| Formula | Symmetry | Case | Functional | Remark | Result | lab value |
|---|---|---|---|---|---|---|
| Y6Ru4AgAu intermetallic | I4/mmm | - | DFT-LDA | - | N(E) within ~0.4 eV of E_F 0.547 states/eV per atom | - |
| cadmium nitride (Cd3N2) | C2/m | using the Ca3N2 cell parameters | r2SCAN+D4 | - | N(E) within ~0.4 eV of E_F 0.200 states/eV per atom | - |
| Ba3FeBi2O9 (barium iron bismuth oxide) | P-3m1 | - | DFT (r2SCAN) | - | N(E) within ~0.4 eV of E_F 0.083 states/eV per atom; electron spin polarization in an energy window around E_F -22.38 %; highest spin moment of any atom 3.872 μB | - |
| Fe6AlGaSi4 (iron aluminum gallium silicide) | I4/mmm | - | hybrid DFT (HSE06) | - | N(E) within ~0.4 eV of E_F 0.186 states/eV per atom | - |
| Co6Zn3Sn2Pb intermetallic | Immm | - | hybrid DFT (HSE06) | doubtful: the cells may differ in a second way, such as a distortion that only some of them made, so their differences needn't come from the stated change | N(E) within ~0.4 eV of E_F 0.277 states/eV per atom; electron spin polarization in an energy window around E_F -27.14 %; highest spin moment of any atom 1.822 μB; alloy formation enthalpy from the Fm-3m parent compounds Co2ZnSn and Co2ZnPb -21.56 meV atom⁻¹ | - |
| Ti2NbPd intermetallic | Cmmm | - | DFT (r2SCAN) | - | N(E) within ~0.4 eV of E_F 0.943 states/eV per atom | - |
| Ba3Eu3Ca2Mg4 intermetallic | I4/mmm | - | HISS | not the ground state | N(E) within ~0.4 eV of E_F 0.863 states/eV per atom; electron spin polarization in an energy window around E_F -3.20 %; highest spin moment of any atom 7.117 μB | - |
| V | Im-3m | - | revTPSS | - | N(E) within ~0.4 eV of E_F 1.643 states/eV per atom; free-carrier plasma energy averaged over all directions 8.305 eV; product of resistivity and electron mean free path, averaged over directions 3.422 10⁻¹⁶ Ω m² | plasma energy = 5.2 eV |
| Ba2Mn2FeCoP4 | C222 | - | PBEsol+SOC | - | N(E) within ~0.4 eV of E_F 0.811 states/eV per atom | - |
| Mo3AsP2 | R32 | - | AM05 | - | N(E) within ~0.4 eV of E_F 0.442 states/eV per atom | - |
| TaCu2 intermetallic | Fmmm | - | DFT (r2SCAN) | - | N(E) within ~0.4 eV of E_F 0.715 states/eV per atom; highest zone-center phonon frequency of the computed cell 226.3 1/cm | - |
| Sr2MgAlIn2 intermetallic | Cm | - | DFT (r2SCAN) | - | N(E) within ~0.4 eV of E_F 0.394 states/eV per atom; highest zone-center phonon frequency of the computed cell 238.2 1/cm; alloy formation enthalpy from the Cm parent compounds Sr2MgIn3 and Sr2MgAl3 -6.635 meV atom⁻¹ | - |
| ScFePt2 intermetallic | C2/m | - | DFT (r2SCAN) | - | N(E) within ~0.4 eV of E_F 0.518 states/eV per atom; electron spin polarization in an energy window around E_F -72.60 %; highest spin moment of any atom 3.001 μB | - |
| Ga5Sb3N6As2 | P3m1 | using the Ga5Al3N6As2 cell parameters | HSEsol | - | N(E) within ~0.4 eV of E_F 0.139 states/eV per atom | - |
| ZrCu4Ga | F-43m | - | WC | - | N(E) within ~0.4 eV of E_F 0.593 states/eV per atom | - |
| BaAg2Sn2 | Fmmm | - | vdW-DF2 | - | N(E) within ~0.4 eV of E_F 0.465 states/eV per atom | - |
| Sr2Au3Si (strontium gold silicide) | Pmm2 | - | AM05 | - | N(E) within ~0.4 eV of E_F 0.477 states/eV per atom | - |
| Al2CoRh3Ni2 | Fmmm | - | DFT (r2SCAN) | - | N(E) within ~0.4 eV of E_F 0.584 states/eV per atom; electron spin polarization in an energy window around E_F -36.50 %; highest spin moment of any atom 1.772 μB | - |
| YNi6P4 (yttrium nickel phosphide) | P-6m2 | - | DFT (PBEsol) | - | N(E) within ~0.4 eV of E_F 0.513 states/eV per atom; arithmetic mean of the Voigt and Reuss shear moduli 76.05 GPa; E_VRH 201.7 GPa; second-order elastic constant C11 291.6 GPa; second-order elastic constant C12 147.3 GPa; second-order elastic constant C13 137.8 GPa | - |
| CuPt intermetallic | Pmma | - | HISS | - | N(E) within ~0.4 eV of E_F 0.362 states/eV per atom | - |
| Cd5Sn3Se8 | R-3m | -3% biaxial strain in the (0001) plane | DFT (PBEsol) | - | N(E) within ~0.4 eV of E_F 0.161 states/eV per atom; strain energy E_s 12.68 meV atom⁻¹; mean biaxial stress (tension positive) -2.908 GPa | - |
| Ti2BiSbAs2 | Cm | - | DFT (r2SCAN) | - | N(E) within ~0.4 eV of E_F 0.331 states/eV per atom; highest zone-center phonon frequency of the computed cell 299.5 1/cm; alloy formation enthalpy from the Fmm2 parent compounds Ti2BiSb3 and Ti2BiAs3 9.174 meV atom⁻¹ | - |
| Cd2SnPbBi4 intermetallic | I-4 | - | HISS | - | N(E) within ~0.4 eV of E_F 0.085 states/eV per atom | - |
| In2AlN2P | P3m1 | - | TASK | - | N(E) within ~0.4 eV of E_F 0.036 states/eV per atom | - |